Calculated properties

Mo3NiB3 in No. 63 by r2SCAN → volume 10 Å³/atom
BiGaSe3 in No. 11 by r2SCAN → density 5.67 g/cm³, energy above competing phases 37 meV/atom, cohesive energy 3.07 eV/atom